{"formula": "CaV2O5", "sg": "Pmmn, no. 59", "xc": "r²SCAN+rVV10", "remark": "not the ground state", "maximum local spin moment [Bohr magnetons]": 0.778}
{"formula": "Hf4Ir3RhAs4", "sg": "P-43m, no. 215", "xc": "DFT (PBEsol)", "E_form [eV per atom]": -0.92}
{"formula": "AgRh3Ni5", "sg": "Fmm2", "xc": "r²SCAN+rVV10", "theoretical bandgap [eV]": 0.00}
{"formula": "In3Ga5Se6S2", "sg": "Pm, no. 6", "case": "In_Ga[0] defect (site 2 of 5), 32-atom cell, chemical potentials of the pure elements", "xc": "rVV10", "formation energy [eV]": 0.21}
{"formula": "Sn3AsTe2 (001) surface", "sg": "C2/m, no. 12", "case": "6.6 Å thick film", "xc": "HISS+SOC", "remark": "doubtful: it includes the strain energy of another functional's geometry", "surface energy γ [J m⁻²]": 0.27}
{"formula": "Nb3AuN", "sg": "R-3m", "case": "In substituting for Au, 1 in 7", "xc": "r2SCAN meta-GGA", "density of states within about 0.4 eV of the Fermi energy [states/eV per atom]": 0.727}
{"formula": "Au5GaSn4", "sg": "P1, no. 1", "case": "Sn_Au[0] defect (site 5 of 5), 30-atom cell, chemical potentials of the pure elements", "xc": "DFT (PBEsol)", "formation energy [eV]": 0.61}
{"formula": "NbMo2S2Se4", "sg": "Cm", "case": "sheet, 2 layers", "xc": "r2SCAN meta-GGA", "E_vac − E_F [eV]": 5.73}
{"formula": "Pt2Se3S", "sg": "P2/m, no. 10", "xc": "r²SCAN+D3(BJ)", "energy relative to the composition-weighted average of PtS2 and PtSe2 in their R-3m forms [meV atom⁻¹]": 4.564}
{"formula": "ScHCl", "sg": "R-3m", "case": "sheet, 1 layer", "xc": "rVV10", "density of states within about 0.2 eV of the Fermi energy [states/eV per atom]": 0.223}
{"formula": "YIr3B2", "sg": "P6/mmm, no. 191", "xc": "PET-OMat-S (machine-learned potential)", "shear modulus (VRH average) [GPa]": 113.5, "polycrystalline Young's modulus (Hill) [GPa]": 295.1, "C11 [GPa]": 426.0, "C12 [GPa]": 115.0, "C13 [GPa]": 208.4, "C33 [GPa]": 300.7}
{"formula": "Y8SbTe4Se3", "sg": "R-3m, no. 166", "case": "S_Te defect (site 1 of 2), sublattice concentration 1/8", "xc": "r2SCAN meta-GGA", "density of states within about 0.4 eV of the Fermi energy [states/eV per atom]": 0.439}
{"formula": "SrSiO3", "sg": "P-1", "xc": "DFT-LDA", "remark": "doubtful: it includes the strain energy of another functional's geometry", "E_form [eV per atom]": -3.37, "experiment": "SrSiO3 (C2/c): formation enthalpy = -390.09 kcal/mol, or -3.3832 eV/atom (298 K)"}
{"formula": "Sc5In2AlN8", "sg": "C222, no. 21", "case": "V_Sc[0] defect (site 1 of 4), simulation box of 48 atoms", "xc": "r2SCAN meta-GGA", "average outward displacement of the defect's nearest neighbors [Å]": 0.157, "greatest distance moved by any host atom [Å]": 0.219}
{"formula": "Ag2In2TeSe3", "sg": "C2, no. 5", "xc": "PET-MAD-S 1.6+D3(BJ) (machine-learned potential)", "shear modulus (VRH average) [GPa]": 11.14, "polycrystalline Young's modulus (Hill) [GPa]": 30.95, "highest zone-center phonon frequency of the computed cell [cm-1]": 204.4, "energy relative to the composition-weighted average of AgInTe2 and AgInSe2 in their I-42d forms [meV atom⁻¹]": 4.681, "polycrystalline Poisson's ratio ν (Hill average)": 0.390, "isotropic aggregate V_P [km s⁻¹]": 3.248}
{"formula": "Ta2Pd", "sg": "Fmmm, no. 69", "case": "Ta_Pd[0] defect, simulation box of 27 atoms", "xc": "r2SCAN meta-GGA", "average outward displacement of the defect's nearest neighbors [Å]": 0.023, "greatest distance moved by any host atom [Å]": 0.110}
{"formula": "ScRu2Ga2", "sg": "P4/mbm, no. 127", "xc": "MACE-MPA-0 (machine-learned potential)", "V/N [A^3/atom]": 15.5}
{"formula": "Cu4Zn4Al", "sg": "I4/mmm", "case": "(110) surface, 11.0 Å film", "xc": "HSE06 hybrid DFT", "remark": "doubtful: it includes the strain energy of another functional's geometry", "surface energy γ [J m⁻²]": 1.22}
{"formula": "BaZnGa", "sg": "P63/mmc", "case": "neutral Zn vacancy, 24-atom cell, from the pure elements", "xc": "PET-OMAD-S (machine-learned potential)", "formation energy [eV]": 0.82}
{"formula": "Zn3InAlSe6", "sg": "R3, no. 146", "case": "V_Se[0] defect (next to 1 Al, 1 In and 1 Zn), simulation box of 33 atoms", "xc": "DFT-LDA", "theoretical max. energy gap near E_F [eV]": 1.148, "theoretical energy gap between occupied and unoccupied states [eV]": 1.148}
{"formula": "Hf3Ti4CN6", "sg": "R3m", "xc": "HSE06 hybrid DFT", "density of states within about 0.4 eV of the Fermi energy [states/eV per atom]": 0.282}
{"formula": "C8N4H24BrCl", "sg": "P21, no. 4", "xc": "DFT (PBEsol)", "average electron effective mass [m₀]": 1.07}
{"formula": "MoCuAl2", "sg": "Cmmm, no. 65", "case": "N_i[0] defect, simulation box of 32 atoms", "xc": "r²SCAN+rVV10", "density of states within about 0.4 eV of the Fermi energy [states/eV per atom]": 0.346}
{"formula": "Sb2Se2Te", "sg": "C2/m, no. 12", "xc": "r²SCAN+D3(BJ)", "shear modulus (VRH average) [GPa]": 21.38, "polycrystalline Young's modulus (Hill) [GPa]": 53.06, "polycrystalline Poisson's ratio ν (Hill average)": 0.241}
{"formula": "SrNi2Al9", "sg": "P6/mmm, no. 191", "case": "Cu_Ni defect, sublattice concentration 1/12", "xc": "DFT-LDA", "density of states within about 0.4 eV of the Fermi energy [states/eV per atom]": 0.355}
{"formula": "RbLiPdF6", "sg": "P312, no. 149", "xc": "PBEsol+DMFT", "largest screened d-shell local moment in the paramagnetic phase [Bohr magnetons]": 0.011, "max. instantaneous d moment [Bohr magnetons]": 1.002}
{"formula": "CuInSn2", "sg": "P4/mmm", "case": "neutral Cu vacancy, 32-atom cell, from the pure elements", "xc": "DFT-LDA", "remark": "doubtful: it includes the strain energy of another functional's geometry", "formation energy [eV]": -0.27}
{"formula": "CdZn2Se2Te (11-20) surface", "sg": "P3m1, no. 156", "case": "4.2 Å thick film", "xc": "DFT (PBEsol)", "surface energy γ [J m⁻²]": 0.27}
{"formula": "Sn3S5Se", "sg": "P31m, no. 157", "case": "2D form, 1 ML", "xc": "rVV10", "remark": "doubtful", "CBM depth below vacuum [eV]": 5.41}
{"formula": "LaRuSi2 (010) surface", "sg": "P21/m, no. 11", "case": "8.2 Å thick film", "xc": "rev-vdW-DF2", "remark": "doubtful: it includes the strain energy of another functional's geometry", "surface energy γ [J m⁻²]": 1.59}
{"formula": "Ta2Cr (001) surface", "sg": "I4/mmm, no. 139", "case": "9.7 Å thick film", "xc": "r2SCAN meta-GGA", "E_vac − E_F [eV]": 4.17}
{"formula": "Co4NiPtAl6", "sg": "C2/m, no. 12", "xc": "HSE06 hybrid DFT", "theoretical bandgap [eV]": 0.00}